| Crystal | Symmetry | Method | Remark | Result |
|---|---|---|---|---|
| Cl2HfSe | R3m, No. 160 | r2SCAN | doubtful: the cell is unstable against strain in DFT | elastic stiffness constant C11 92.36 GPa; elastic stiffness constant C12 112.0 GPa; elastic stiffness constant C13 22.97 GPa; elastic stiffness constant C33 118.6 GPa; elastic stiffness constant C44 27.09 GPa |
| Cu4GeSb3 | Pm-3m, No. 221 | PET-OMAD-S (machine-learned potential) | - | elastic stiffness constant C11 176.2 GPa; elastic stiffness constant C12 52.40 GPa; elastic stiffness constant C44 -3.92 GPa |
| Y2TaNbSn2 | P-4m2 | PBEsol | doubtful: the cell is unstable against strain in DFT | elastic stiffness constant C11 100.7 GPa; elastic stiffness constant C12 130.0 GPa; elastic stiffness constant C13 67.28 GPa; elastic stiffness constant C33 181.2 GPa; elastic stiffness constant C44 50.44 GPa |
| AuW3 | Pm-3n, No. 223 | PET-OMat-S (machine-learned potential) | - | elastic stiffness constant C11 459.8 GPa; elastic stiffness constant C12 149.3 GPa; elastic stiffness constant C44 -10.07 GPa |
| CoFe5Ni | R3m, No. 160 | MACE-MPA-0 (machine-learned potential) | - | elastic stiffness constant C11 194.8 GPa; elastic stiffness constant C12 65.08 GPa; elastic stiffness constant C13 38.17 GPa; elastic stiffness constant C33 238.5 GPa; elastic stiffness constant C44 27.16 GPa |
| HfSi5N8 | I-4 | PET-OMAD-S (machine-learned potential) | doubtful: the cell is unstable against strain in DFT | elastic stiffness constant C11 264.1 GPa; elastic stiffness constant C12 266.6 GPa; elastic stiffness constant C13 179.4 GPa; elastic stiffness constant C33 275.4 GPa; elastic stiffness constant C44 125.6 GPa |
| AuCu2Hg | I-4m2 | PET-MAD-S 1.6 (machine-learned potential) | - | elastic stiffness constant C11 118.1 GPa; elastic stiffness constant C12 132.6 GPa; elastic stiffness constant C13 101.2 GPa; elastic stiffness constant C33 144.1 GPa; elastic stiffness constant C44 23.55 GPa |
| Pb2CdHgSe4 | I-42m | PET-OMAD-S (machine-learned potential) | doubtful: the cell is unstable against strain in DFT | elastic stiffness constant C11 46.46 GPa; elastic stiffness constant C12 41.81 GPa; elastic stiffness constant C13 41.22 GPa; elastic stiffness constant C33 53.93 GPa; elastic stiffness constant C44 -15.24 GPa |
| SnTe6Zn5 | P3m1, No. 156 | SevenNet-l3i5 (machine-learned potential) | - | elastic stiffness constant C11 59.35 GPa; elastic stiffness constant C12 33.71 GPa; elastic stiffness constant C13 24.52 GPa; elastic stiffness constant C33 73.35 GPa; elastic stiffness constant C44 -7.05 GPa |
| N2PY2 | I4/mmm, No. 139 | PBEsol | doubtful: the cell is unstable against strain in DFT | elastic stiffness constant C11 137.1 GPa; elastic stiffness constant C12 35.05 GPa; elastic stiffness constant C13 34.39 GPa; elastic stiffness constant C33 169.1 GPa; elastic stiffness constant C44 31.71 GPa |
| Co2In | P6_3/mmc, No. 194 | PBEsol | doubtful: the cell is unstable against strain in DFT | elastic stiffness constant C11 141.4 GPa; elastic stiffness constant C12 249.1 GPa; elastic stiffness constant C13 66.99 GPa; elastic stiffness constant C33 337.4 GPa; elastic stiffness constant C44 6.28 GPa |
| La4OSc2 | I4/mmm, No. 139 | PBEsol | doubtful: the cell is unstable against strain in DFT | elastic stiffness constant C11 77.98 GPa; elastic stiffness constant C12 26.56 GPa; elastic stiffness constant C13 16.88 GPa; elastic stiffness constant C33 55.65 GPa; elastic stiffness constant C44 -43.44 GPa |